Calculated properties

a-Se39Sb31Ge23P7 by r²SCAN+rVV10 (remark: a learned potential made the glass) → harmonic specific heat at 100 K 0.205 J g⁻¹ K⁻¹, harmonic specific heat at 150 K 0.240 J g⁻¹ K⁻¹, harmonic specific heat at 200 K 0.257 J g⁻¹ K⁻¹, harmonic specific heat at 250 K 0.266 J g⁻¹ K⁻¹, harmonic specific heat at 300 K 0.272 J g⁻¹ K⁻¹, harmonic specific heat at 400 K 0.277 J g⁻¹ K⁻¹
a-SiO2-Al2O3-Na2O-B2O3 (13.2 mol% Al2O3, 10.5 mol% Na2O and 7.9 mol% B2O3, balance SiO2) by r²SCAN+rVV10 (remark: a learned potential made the glass) → electronic contribution to the dielectric constant 2.18, static permittivity ε_s 5.17
Ti56Co44 metallic glass by r²SCAN (remark: a learned potential made the glass) → density d 6.37 g/cm3
a-Te35Se32Sb20Si13 by r²SCAN+rVV10 (remark: a learned potential made the glass; its conductivities tend to be high) → minimum thermal conductivity at 300 K (Cahill-Pohl model) 0.24 W/(m K), Cahill–Pohl κ_min in the high-temperature limit 0.24 W/(m K), longitudinal sound speed c_L 2.19 km s⁻¹, transverse speed of sound 1.17 km s⁻¹